First-principles data

reaction SiH4* + F* → SiH3* + HF* on Si-terminated tetragonal MoSi2(112) / rev-vdW-DF2 (remark: this method missed its lab check) / Ea relative to separately adsorbed reactants 1.93 eV